Calculated properties

AlIn3AsBi3 (Pmm2)
functional: r2SCAN
formation energy per atom: -0.13 eV atom⁻¹

sodium gallate (I-42d)
functional: r2SCAN+D3(BJ)
remark: doubtful: it includes the strain energy of another functional's geometry
formation energy per atom: -2.02 eV atom⁻¹

intermetallic NiCu2In (P4/mmm)
functional: r2SCAN
formation energy per atom: -0.02 eV atom⁻¹

Ca2BiI (R-3m)
functional: HSE06
formation energy per atom: -1.32 eV atom⁻¹

In3AuP4 (indium gold phosphide) (I-42m)
functional: rev-vdW-DF2
remark: doubtful: it includes the strain energy of another functional's geometry
formation energy per atom: 0.00 eV atom⁻¹

CoNiB2 (cobalt nickel boride) (Amm2)
functional: PBEsol
formation energy per atom: -0.37 eV atom⁻¹

KCd2AlS4 (potassium cadmium aluminum sulfide) (I-42m)
functional: r2SCAN
formation energy per atom: -1.12 eV atom⁻¹

Ca4SnP (calcium tin phosphide) (P4/mmm)
functional: MS1
formation energy per atom: -0.76 eV atom⁻¹

SbInF6 (R-3)
functional: r2SCAN
formation energy per atom: -2.55 eV atom⁻¹

intermetallic Y2PtCd (Fm-3m)
functional: LDA
formation energy per atom: -0.75 eV atom⁻¹

Ca3FeCu2O6 (C2/m)
functional: LDA
remark: doubtful: it includes the strain energy of another functional's geometry
formation energy per atom: -2.23 eV atom⁻¹

Cs2GeCl2Br2 (I4/mmm)
functional: PBEsol
formation energy per atom: -1.53 eV atom⁻¹

KAgF2 (potassium silver fluoride) (R-3m)
functional: LDA
formation energy per atom: -1.89 eV atom⁻¹

Sr2Zn4AlInSi2 (C2)
functional: rMS-RPBEl
formation energy per atom: -0.26 eV atom⁻¹

intermetallic Hf2Au3Rh (P4mm)
functional: r2SCAN
formation energy per atom: -0.71 eV atom⁻¹

Mg2GeSe4 (Fd-3m)
functional: r2SCAN
formation energy per atom: -0.87 eV atom⁻¹